Computed values

α-cristobalite SiO2(101) surface with 4.9 single silanol groups per nm², band of the O-C stretch of CH3 bonded to O (mixed with the Hf-O stretch of O bonded to C and Hf; the highest in wavenumber of 3 such; one mode per cell) at the reacting site before the step O-Hf(OMe)3* + H2O → O-Hf(OH)(OMe)2* + MeOH (earlier: Hf(OMe)4 monomer binds at O-H and loses OMe as MeOH), 1.6 nm² cell / rev-vdW-DF2 / average length of the bonds undergoing the stretching vibration 1.405 Å